First-principles data

Al6PtCu3Ru2 in P4/mmm, No. 123; PET-OMat-S (machine-learned potential); lowest optical phonon at the zone centre (negative if imaginary) 54.88 cm⁻¹
Cr3V3Ge2 in R32, No. 155, +1.6% biaxial strain in the (0001) plane; PET-OMat-S (machine-learned potential); energy relative to the unstrained cell 7.288 meV/atom; mean in-plane stress, positive in tension 5.603 GPa